Task: estimate the DFT-r2SCAN result for the point defect Oᵢ in diamond cubic elemental silicon (charge 0, C2 symmetry, atom: the defect's O, with 2 Si as neighbours).
Answer: on-site force constant (stiffest axis, with all other atoms held) 64.3 eV/Å², on-site force constant (middle axis, with all other atoms held) 1.19 eV/Å² and on-site force constant (softest axis, with all other atoms held) 0.85 eV/Å²

Q: What does DFT-r2SCAN give for the point defect Be_Al in α-aluminium oxide in R3̄c (charge +1, C1 but nearly C3 symmetry, atom: the defect's Be, with 3 O as neighbours)?
A: The on-site force constant (stiffest axis, with all other atoms held) is 20.7 eV/Å², the on-site force constant (middle axis, with all other atoms held) is 19.2 eV/Å² and the on-site force constant (softest axis, with all other atoms held) is 5.28 eV/Å².